Q: What does N12 give for the lanthanum nickel nitride La2NiN2 (Fmmm, #69)?
A: The density of electronic states g(E) within roughly 0.4 eV on either side of the Fermi level is 0.426 states/eV per atom.

Task: estimate the rev-vdW-DF2 result for the I_S defect (site 1 of 3) in Pt4S3Se7Ti (P3m1, #156) (site fraction 1/9).
Answer: density of electronic states g(E) within roughly 0.4 eV on either side of the Fermi level 0.298 states/eV per atom